Simulation summary

PBEsol on HSE06 geometries run on c-Si, substitutional zinc neighboring cobalt in an interstitial position (Zn_Si–Co_i), charge 0, spin 1/2, about Cs symmetry, nucleus: Zn with 4 Si at 2.29 to 2.60 Å and 1 Co at 2.40 Å, part of the defect, 2.4 Å from the atom with the most spin (remark: the ground state is unsure; may be spin-contaminated; the isotropic part lacks core polarization) finished: isotropic ⁶⁷Zn hyperfine coupling a = -8.75 MHz, axial ⁶⁷Zn hyperfine coupling b (A∥ = a + 2b) = -3.40 MHz
HISS run on 3C-GaP, antisite phosphorus on the gallium sublattice (P_Ga), N↑ − N↓ equivalent to 1 μB at q = +1 and 0 μB at q = 0 (remark: one vibration describes it poorly; such values missed their lab check) finished: Huang Rhys factor (charge +1, from the geometry of charge 0) = 55, effective phonon energy (charge +1, along the +1/0 configuration coordinate) = 27 meV, Huang Rhys factor (charge 0, from the geometry of charge +1) = 14, effective phonon energy (charge 0, along the +1/0 configuration coordinate) = 26 meV
PBE0-D3(BJ) on r2SCAN+rVV10 geometries run on WO3 in the amorphous state, reaction W-O + H2S → W-SH + H-O of one molecule with one W-O bond, at one 1.7 Å bond picked for a low product, with the attacked W bonded to 4 O, and the leaving O to 1 W (remark: a learned potential made the glass; its cells are open ones, with large voids; the attacked bond doesn't fully break) finished: computed gap of the cell at Γ (at the transition state) = 3.52 eV, computed gap of the cell at Γ (in the product) = 3.76 eV
HSE06-D3(BJ)//r2SCAN+rVV10 run on clean Si(001)-2x1, reaction In (adatom) + Si (top layer) → In (top layer) + Si (adatom) (an adatom's exchange into the top layer), periodic surface cell, 2.36 nm² (remark: not checked against measurements; its electronic state is in doubt) finished: reaction energy = 0.83 eV